First-principles data

Crystal  Space group  Method  Mean electron mass [electron masses]
ZrPbO$_4$  I4$_1$md, #109  MS1  0.27
ZnScAlSSe$_3$  P1, #1  mBJ  1.06
K4Ba4As3P  P-43m  r2SCAN  0.27
LiCuIn$_2$Se$_4$  I$\bar{4}$2m, #121  TASK  0.19
Cs$_2$RbTlF$_4$  P2/m, #10  vdW-DF2  0.63
Li$_3$Sr$_3$P$_2$Sb  P$\bar{6}$2m, #189  PBEsol  0.29
half-Heusler HfCoBi  -  LDA (VWN)  1.46
Lu$_2$S$_2$Se  Immm, #71  mTASK  0.44